Within r2SCAN+rVV10, Sb4Te5Se (P2/m) is found to have a bulk modulus of 31 GPa.
Within r2SCAN+rVV10, BiLaO$_{3}$ (#15) is found to have a bulk modulus of 48 GPa.
AgGe$_{2}$Te$_{3}$ (#2) was studied in r2SCAN+rVV10, where its bulk modulus equals 30 GPa.
Mo$_{2}$CaO$_{4}$ (#62) was studied in r2SCAN+U, where its bulk modulus equals 167 GPa.
CuSc$_{2}$Si$_{3}$ (#69) was studied in r²SCAN, where its bulk modulus equals 112 GPa.
As measured, CaF2 (Pnma) has a bulk modulus of 74.5 GPa (PbCl2 type). CaF$_{2}$ (calcium fluoride) (#62) was studied in r²SCAN, where its bulk modulus equals 85 GPa.
Au3InBi2 (Cmcm) was studied in r2SCAN+rVV10, where its bulk modulus equals 89 GPa.
SnPdHo (#62) was studied in r²SCAN, where its bulk modulus equals 103 GPa.
Within r2SCAN+rVV10, MgCaLiSiN$_{3}$ (#12) is found to have a bulk modulus of 112 GPa.
TaTeCl$_{9}$ (#15) was studied in r2SCAN+rVV10, where its bulk modulus equals 11 GPa.
Within r²SCAN, CuCo$_{2}$Ge$_{2}$ (#51) is found to have a bulk modulus of 175 GPa.
NiAsO$_{3}$ (#1) was studied in r²SCAN, where its bulk modulus equals 101 GPa.
Within r2SCAN+U, Li16Mn7NbTe8O48 (P1) is found to have a bulk modulus of 152 GPa.
Within r²SCAN, dolomite-type CaSnB$_{2}$O$_{6}$ is found to have a bulk modulus of 129 GPa.
Hf$_{3}$Na$_{2}$Te$_{6}$ (#12) was studied in r2SCAN+rVV10, where its bulk modulus equals 35 GPa.
Within r²SCAN, Mn5Ge (Cmmm) is found to have a bulk modulus of 72 GPa.